## GaAu₂LuS₄ [No. 82]
r2SCAN results
remark: doubtful
average ε∞: 7.388
n_avg (long-wavelength limit, mean over directions): 2.718